formula  symmetry  method  computed minimum vertical gap between the valence and conduction bands [eV]  computed Eg (with SOC) [eV]
Rb₂SrZn₂O₄  C2/m  HSE06 hybrid DFT  3.52  3.44